Calculated properties

* amorphous SiO2 with 4.1 OH groups/nm², Hf atom (in C2H6HfO2; bonded to 2 O, and to 3 O of the surface) of the adsorbed product of the step O-H* + O-Hf(OMe)3* → (O)2Hf(OMe)2* + MeOH (earlier: Hf(OMe)4 monomer binds at O-H and loses OMe as MeOH), coverage 0.69 per nm²: PBEsol ΔSCF on r2SCAN+rVV10 geometries (remark: its lab check passed, but had no case like this; one small patch, and a learned potential made the glass; the surface is metastable, as it has a lower form; its calibration, in a metal, may not carry over; the product may have lower forms; less sure for a transition metal in a compound) Hf 4f7/2 XPS peak position on a binding-energy scale zeroed at the adsorbate-free surface's vacuum level and calibrated with one measured line 22.13 eV